Simulation summary

Q: What does HSE give for Ti₂WHfO₈ [P4̄m2]?
A: The energy of formation is -2.9 eV per atom.

Task: estimate the GGA-PBEsol result for RuNbO4 [I41md] (remark: doubtful).
Answer: energy of formation -2.0 eV per atom

Q: What does HSE give for GaMgSr [Pnma] (remark: doubtful: it includes the strain energy of another functional's geometry)?
A: The energy of formation is -0.3 eV per atom.

Task: estimate the HSE result for CoNi2Cu [R-3m] (remark: doubtful: it includes the strain energy of another functional's geometry).
Answer: energy of formation 0.0 eV per atom

Q: What does r²SCAN give for V2FeNi3Zn6 [I4mm] (remark: doubtful)?
A: The energy of formation is -0.1 eV per atom.

Task: estimate the MACE-MPA-0 (machine-learned potential) result for AlRe₈Zr₃ [P3m1].
Answer: energy of formation -0.3 eV per atom

Q: What does r²SCAN give for SnPb₄Se₄Te [Cm]?
A: The energy of formation is -0.6 eV per atom.

Q: What does MACE-MPA-0 (machine-learned potential) give for NbB₃ [C2/c]?
A: The energy of formation is -0.5 eV per atom.

Q: What does GGA-PBEsol give for BaBiSbB2O7 [R3]?
A: The energy of formation is -2.2 eV per atom.

Q: What does r²SCAN give for Mo₂Cr₃V₄ [Cm] (remark: doubtful: the reference from which the result counts may be unsound)?
A: The energy of formation is 0.0 eV per atom.

Q: What does LDA give for AgTaHf [P4/nmm] (remark: doubtful: it includes the strain energy of another functional's geometry)?
A: The energy of formation is -0.1 eV per atom.

Q: What does HSE give for CrB-type YGe (remark: doubtful: it includes the strain energy of another functional's geometry)?
A: The energy of formation is -1.0 eV per atom.

Task: estimate the PBEsol+D3(BJ) result for InGeTe [R3̄m].
Answer: energy of formation -0.1 eV per atom

Q: What does r²SCAN give for Zr₂Ge [P6̄2m]?
A: The energy of formation is -0.8 eV per atom.

Task: estimate the MS-B86bl result for Zn₆CuRuCa₂ [C2/m] (remark: doubtful: it includes the strain energy of another functional's geometry).
Answer: energy of formation -0.1 eV per atom

Task: estimate the r2SCAN+D3(BJ) result for W₃MoTe₈ [Pm].
Answer: energy of formation -0.2 eV per atom

Task: estimate the SG4 result for InPd₆La₂ [P3̄m1] (remark: doubtful: it includes the strain energy of another functional's geometry).
Answer: energy of formation -0.7 eV per atom

Task: estimate the r²SCAN result for Au₂NaK₂CsAs₂ [Pm].
Answer: energy of formation -0.6 eV per atom

Q: What does MACE-MPA-0 (machine-learned potential) give for Cu₂SiSe₃ [Cmc2₁]?
A: The energy of formation is -0.3 eV per atom.

Q: What does GGA-PBEsol give for V₁₀TiHf [C2/m]?
A: The energy of formation is 0.1 eV per atom.

Task: estimate the BLYP result for NiCo₄Ru₃Fe₂ [Pm] (remark: doubtful: it includes the strain energy of another functional's geometry).
Answer: energy of formation 0.2 eV per atom

Task: estimate the r²SCAN result for Rh₂Ti₂Y [I4/mmm].
Answer: energy of formation -0.7 eV per atom

Q: What does GGA-PBEsol give for MoYN₃ [P2₁/m]?
A: The energy of formation is -1.0 eV per atom.

Task: estimate the HSE result for AuPdYMg [F4̄3m] (remark: doubtful: it includes the strain energy of another functional's geometry).
Answer: energy of formation -0.8 eV per atom